Computed values

(100) surface of Si0.5Ge0.5 in the 2×1 reconstruction with one Cl at each end of every dimer, etch step (*Si)2(*SiCl)GeCl + HCl(g) → (*Si)(*SiCl)GeCl2 + *SiH (HCl breaking the Ge-Si back bond), at the germanium atom that originally has one 2.16 Å Ge-Cl bond and 2.40, 2.41 and 2.46 Å Ge-Si bonds, losing the 2.41 Å bond, 1.22 nm² per cell; r2SCAN+rVV10 (remark: one random arrangement of the alloy); Ge-Cl distance at the transition state (a bond that the reaction forms): 2.52 Å; Si-H distance at the transition state (a bond that the reaction forms): 1.88 Å; scissile Cl–H bond length in the transition structure: 1.46 Å; scissile Ge–Si bond length in the transition structure: 2.86 Å; lower bound on the magnitude of the TS imaginary frequency: 577 cm⁻¹